{"formula": "a-MoO3 (4.1 OH nm⁻²), modelling the native oxide of molybdenum, bearing the surface product of O-H* + MoO2Br2 → O-MoO2Br* + HBr", "case": "H2 adsorbed, 1.46 nm² cell, gas at 10 Pa", "xc": "transition-state theory on HSE06-D3(BJ)//r2SCAN+rVV10", "remark": "not checked against measurements; one patch of a glass that a learned potential made; the precursor's own reaction is doubtful", "log10 of the equilibrium fractional coverage by the intact molecule, ignoring reactions (250 °C)": -6.9}
{"formula": "bare TiN(100)", "case": "bis(ethylcyclopentadienyl)ruthenium adsorbed on a full inhibitor layer of acetone (bound by acetone → C3H5O* + ½ H2; 3.4 per nm²), less one molecule per cell,, 1.78 nm² cell", "xc": "transition-state theory on rev-vdW-DF2//r2SCAN+rVV10", "remark": "not checked against measurements; with estimated vibrations", "Arrhenius activation energy of molecular desorption (250 °C) [eV]": 0.88, "log10 of the rate constant of molecular desorption in s⁻¹ (150 °C)": 7.8, "log10 of the rate constant of molecular desorption in s⁻¹ (250 °C)": 9.8, "log10 of the rate constant of molecular desorption in s⁻¹ (350 °C)": 11.1}